DFT results

Compound  Symmetry  Case  Functional  Remark  Result
β-trisilicon tetranitride  -  defect pair of substitutional Al on the Si site and the N vacancy, charge -1, spin 1/2, on the N site with 3 Si at a mean 1.73 Å, about Cs symmetry, nucleus: Al with 3 N at 1.87 to 1.89 Å, part of the defect, 2.72 Å from the atom with the most spin  HSE  the isotropic part lacks core polarization  smallest-magnitude principal component of A(²⁷Al) -34.3 MHz; aluminum-27 A-tensor principal value ranked second by magnitude -53.2 MHz; principal ²⁷Al hyperfine coupling of largest magnitude -55.0 MHz
Hf₂Si₂O₅N₂ with an amorphous structure  -  reaction Si-O + H2O → Si-OH + H-O of one molecule with one Si-O bond, at one 1.64 Å bond picked for a low transition state, with the attacked Si bonded to 3 O and 1 N, and the leaving O to 1 Si and 2 Hf at angles of 90° and 138° to the bond  r²SCAN+rVV10  not checked against measurements; a learned potential made the glass; other bonds change too; the search is unsure in glasses with a metal  insertion energy of the intact molecule from the gas phase to a site beside the bond in the empty glass -0.89 eV
aqueous [In(H2O)6]³⁺  -  octahedral, singlet  B3LYP-D4/C-PCM with no outer waters  -  shortest indium–water bond length 2.191 Å; length of the longest indium–water bond 2.199 Å
gas-phase protolysis Pt(acac)2 + N2H4 → Pt(NH2NH)(acac) + Hacac  -  Hacac: acetylacetone (enol), acac: acetylacetonate  ωB97M-V//ωB97X-D3(BJ)  this method missed its lab check on activation energies  ΔH‡ (298 K, singlet path, vs. separated reactants) 72.5 kJ/mol
NiF2(110)  -  reaction Ni* + F* + Sn(acac)2(g) → Ni(acac)* + SnF(acac)(g) at a top Ni atom (originally bonded to 5 F), 1.20 nm² cell  HSE06-D3(BJ)//r²SCAN+rVV10  not checked against measurements  energy of reaction for ligand uptake -0.86 eV
unimolecular gas-phase decomposition of Al(PH₃) to Al + PH₃  -  -  B2GP-PLYP-D3(BJ)//ωB97X-D3(BJ)  not checked against measurements  bond strength (BDE, 0 K) 0.31 eV
interstitial H in amorphous In2O3  -  -  r²SCAN  a learned potential made the glass; not checked against measurements; some of its traps are shallow in r2SCAN, and may ionise in a larger cell  SD over sites of E(OH beside 2 trapped e⁻) − E(hydride) at q = -1 0.47 eV
amorphous In-Ga-Zn oxide (In:Ga:Zn = 3:1:2)  -  O atom (bonded to 3 Ga; 2.92 Å from the defect) at an O vacancy holding two H (charge +2; as one H on metal and a hydroxyl; the missing O was bonded to 2 In and 1 Ga; nearest metals Ga at 1.8 Å, In at 2.2 Å, In at 2.4 Å, Ga at 3.4 Å and Zn at 3.5 Å)  r²SCAN  such values missed their lab check; a learned potential made the glass  ¹⁷O C_Q 6.14 MHz; EFG asymmetry parameter η 0.28
As(OEt)3 adsorbed on α-cristobalite SiO2(101) with 4.9 single silanols per nm²  -  coverage 0.61 per nm², intact  r²SCAN+rVV10  this method missed its lab check  adsorption energy (negative if bound) -1.17 eV
orthorhombic In₄NiCa  #63  r2SCAN structure, axes a < c < b  r²SCAN + Boltzmann transport with a constant mean free path  not checked against measurements  three-axis-averaged transverse orbital Δρ/ρ(0) at Bℓ = 100 T nm (ℓ the mean free path) 3.1 %; three-axis-averaged transverse orbital Δρ/ρ(0) at Bℓ = 1000 T nm (ℓ the mean free path) 65 %; longitudinal Lorentz-force magnetoresistance Δρ/ρ0 (three-axis mean, B × mean free path = 100 T nm) 1.2 %; longitudinal Lorentz-force magnetoresistance Δρ/ρ0 (three-axis mean, B × mean free path = 1000 T nm) 17 %
the reaction cyclo[CH2CH2CH2CH2CHCH]* → cyclo[CH2CH2CH2CHCHCH]* + H* on Si-terminated TiSi(210) (axes b < c < a)  -  -  r²SCAN+rVV10//rev-vdW-DF2  not checked against measurements  energy of reaction with all species adsorbed separately 0.25 eV
clean Cu(111) surface  -  C atom (bonded to 3 H and C) of intact adsorbed BuOH, coverage 1.14 per nm²  r²SCAN ΔSCF on r²SCAN+rVV10 geometries  not checked against measurements; the hole is probably overscreened in this small cell  core-level C 1s binding-energy shift (relative to C bonded to 3 H and C in gaseous BuOH, after adding the adsorbate-free surface's work function) -0.93 eV; final-state (screening) part of the C 1s shift (relative to C bonded to 3 H and C in gaseous BuOH, after adding the adsorbate-free surface's work function) -1.90 eV
non-crystalline In–Ga–Zn oxide with [In]:[Ga]:[Zn] = 2:1:3  -  O atom (bonded to 3 In and 1 Zn; 3.71 Å from the defect) at interstitial H (charge +1; as a hydroxyl; nearest metals Zn at 2.3 Å, Zn at 2.3 Å, Zn at 2.7 Å, Zn at 2.7 Å and Ga at 2.8 Å)  LAK on r²SCAN geometries  such values missed their lab check; a learned potential made the glass  ¹⁷O C_Q 3.48 MHz
Si vacancy near the interface of SiO2 on Si(001) under 1.5% biaxial tension  -  7.6 Å into the Si from interface 1, at a site bonded to 4 Si  HISS  one site in one model; shallow levels aren't counted  thermodynamically stable charge state with the Fermi level at the Si valence band maximum 1 e; charge state of lowest formation energy at the Si conduction band minimum -1 e
ZnO  P63mc  Sc on Zn's site at the inversion domain boundary of the type IDB* on (10-10), charge +1  HSE06 on r²SCAN geometries  not checked against measurements  segregation energy at the site closest to the fault plane (negative = bound) 0.011 eV; ΔE_seg (most favorable site near the fault, negative = segregation favored) -0.063 eV
hydroxylated (1̄11) surface of monoclinic HfO₂ with 2.3 terminal and 2.3 bridging OH groups per nm²  -  Ta atom (in C10H31N5Ta; bonded to 5 N, and to O of the surface) of reacted Ta(NMe2)5 (turned into C10H31N5Ta (with H from the slab, on Hf and O)), coverage 0.76 per nm²  r²SCAN ΔSCF on r²SCAN+rVV10 geometries  not checked against measurements; other products may be lower; less sure for a transition metal in a compound  core-level Ta 4f7/2 binding-energy shift (relative to Ta bonded to 5 N in gaseous Ta(NMe2)5) 0.17 eV; initial-state part of the Ta 4f7/2 shift (relative to Ta bonded to 5 N in gaseous Ta(NMe2)5) 1.03 eV; final-state (screening) part of the Ta 4f7/2 shift (relative to Ta bonded to 5 N in gaseous Ta(NMe2)5) -0.86 eV
gas-phase reaction Zr(CH2Ph)(NMe2)3 → Zr(NMe2)3 + CH2Ph  -  -  CCSD(T)//PBE0-D3(BJ)  not checked against measurements  reaction enthalpy for bond cleavage at 298 K 281.1 kJ/mol
Te-doped monoclinic Hf₀.₅Zr₀.₅O₂ (P21/c) with 6.25% of cation sites substituted  -  stress-free, one quasi-random Hf15Zr15Te2O64 cell  DFT-LDA  -  mean strain-clamped static permittivity, electronic plus ionic 19.8; lowest principal static dielectric constant at constant strain 16.7; ε2^S (static, ε1^S ≤ ε2^S ≤ ε3^S, principal values) 20.9; ε_max^S (static, largest principal value) 21.8
Dy-doped anatase TiO₂ with 1 Dy on the Ti sublattice and 1 H at interstitial sites per 8 f.u.  -  lowest arrangement found, stress-free, space group P1  GGA-PBEsol  not checked against measurements  lowest optical phonon frequency at q = 0 (25-atom cell, no non-analytic correction) 54 cm^-1; highest Γ-point optical phonon frequency (25-atom cell, without LO-TO splitting) 3382 cm^-1
XeF₂ on fluorinated r-TiO₂(110) with terminal and bridging F densities of 5.2 and 5.2 nm⁻²  -  coverage 0.87 per nm², intact  HSE06-D3//r²SCAN+rVV10  not checked against measurements; depends on the slab's thickness; the surface is metastable, as it has a lower form  adsorption energy (negative if bound) -0.33 eV
the reaction Ta(NH2)(Cp)* → Ta(Cp)* + NH2* on N-terminated ε-TaN(10-11)  -  -  rev-vdW-DF2  this method puts whole depositions too far uphill  energy of reaction with all species adsorbed separately -0.40 eV
initially bare Si(100), with buckled dimers (p(2×2)), after adsorbing 8.5 Br per nm²  -  1.18 nm² cell  HSE06//r²SCAN+rVV10  a rebuilt layer, which a real surface needn't reach; r2SCAN+rVV10 missed its lab check on level shifts  ΔV_vac relative to the unmodified surface, referenced to the bulk-like potential in the slab interior 0.52 eV
Sn interstitial inside the layer of free-standing monolayer 1T-SnSe₂  -  -  r²SCAN+rVV10  a shallow level, mostly set by the cell's size; depends on the cell's size; the same atoms are lower as another defect; such values missed their lab check  (2+/+) charge transition level above the VBM 0.21 eV; (2+/+) charge transition level below the CBM 0.90 eV; ε(+2/+1) − E_vac -6.13 eV
decomposition step of surface-bound cyclic CCHCHCHCHCH to cyclic CCCHCHCHCH plus adsorbed H on Mo(321)  -  -  harmonic transition-state theory on optB88-vdW//rev-vdW-DF2  the same calculation in rev-vdW-DF2 missed its lab check on barriers  log10 of the forward rate coefficient in s⁻¹ at 200 °C 8.7; log10 of the forward rate coefficient in s⁻¹ at 300 °C 9.5; log10 of the forward rate coefficient in s⁻¹ at 400 °C 10.1; base-10 logarithm of the per-site reverse rate constant in s⁻¹ at 300 °C and unit coverages 3.1